Computed values

[r2SCAN meta-GGA] (100)-oriented orthorhombic Ca2Ge surface, top layer Ca, then Ca and 2 Ge: surface formation energy = 0.74 J/m2
[r2SCAN meta-GGA] kyawthuite (BiSbO4) (C2/c), (11-1) surface, ending in O over Bi and O: surface formation energy = 0.82 J/m2